Simulation summary

Sr-Pd-Zn compound Sr2PdZn (R3m, #160), (11-20) face, 4.4-Å-thick slab by HSE06 -> density of states within about 0.2 eV of the Fermi energy 0.346 states/eV per atom
Ru-Cu-Al compound Ru3CuAl2 (P-3m1, #164), (11-20) face, 6.3-Å-thick slab by PBEsol -> density of states within about 0.2 eV of the Fermi energy 1.341 states/eV per atom
La-Pd-In compound LaPdIn2 (Cmcm, #63), (001) face, 7.5-Å-thick slab by PBEsol -> density of states within about 0.2 eV of the Fermi energy 0.824 states/eV per atom
Ru-Fe-Ir compound Ru4FeIr4 (I4/mmm, #139) by HSE06 -> density of states within about 0.2 eV of the Fermi energy 0.760 states/eV per atom, DOS spin polarization near E_F -19.41 %, largest local magnetic moment (spin contribution) 3.497 μ_B
V-W compound VW2 (I4/mmm, #139) by LDA -> density of states within about 0.2 eV of the Fermi energy 0.426 states/eV per atom, mean Fermi velocity ⟨v_F⟩ 7.342 10⁵ m/s
ordered Hf0.5Zr0.5Ga (I-4m2, #119) by r2SCAN -> density of states within about 0.2 eV of the Fermi energy 0.466 states/eV per atom
Ni-Cu compound NiCu3 (Pmmn, #59), (001) face, 12.9-Å-thick slab by r²SCAN+rVV10 (remark: doubtful) -> density of states within about 0.2 eV of the Fermi energy 0.411 states/eV per atom
W-Ir-Al compound WIr2Al (P4/mmm, #123), (110) face, 10.0-Å-thick slab by HSE06 -> density of states within about 0.2 eV of the Fermi energy 0.474 states/eV per atom
ordered Cd0.8Hg0.2O (C2/m, #12), (100) face, 14.4-Å-thick slab by PBEsol -> density of states within about 0.2 eV of the Fermi energy 0.113 states/eV per atom
HfSbS4 (C2/m, #12), isolated sheet, 2L by r²SCAN+rVV10 -> density of states within about 0.2 eV of the Fermi energy 0.301 states/eV per atom
Mn-Fe-Sn compound Mn2FeSn (F-43m, #216), (110) face, 8.4-Å-thick slab by HISS -> density of states within about 0.2 eV of the Fermi energy 0.278 states/eV per atom, DOS spin polarization near E_F 5.74 %, largest local magnetic moment (spin contribution) 4.434 μ_B
Y-Ni-In compound YNiIn2 (Cmcm, #63), (001) face, 7.3-Å-thick slab by LDA -> density of states within about 0.2 eV of the Fermi energy 0.912 states/eV per atom
Co-Zn compound Co3Zn (R-3m, #166), (10-10) face, 5.8-Å-thick slab by HSEsol -> density of states within about 0.2 eV of the Fermi energy 0.252 states/eV per atom, DOS spin polarization near E_F 11.46 %, largest local magnetic moment (spin contribution) 2.227 μ_B
Ag9Cu (P4/mmm), (110) surface, 8.1 Å film by HSE06 -> density of states within about 0.2 eV of the Fermi energy 0.240 states/eV per atom
filled β-Mn-type Mo3Pd2N, (001) face, 6.8-Å-thick slab by r2SCAN -> density of states within about 0.2 eV of the Fermi energy 0.699 states/eV per atom
Mg-Y-Ir-Zn compound MgY3Ir3Zn2 (Amm2, #38), (010) face, 18.3-Å-thick slab by SG4 -> density of states within about 0.2 eV of the Fermi energy 0.438 states/eV per atom